Computed values

[PBEsol] YAu3 [Pm-3m] (remark: without LO-TO splitting): highest optical phonon frequency at Γ = 151 cm-1
[PBEsol] Al1 Ga2 In1 O6 [R3, rhombohedral] (remark: without LO-TO splitting): highest optical phonon frequency at Γ = 662 cm-1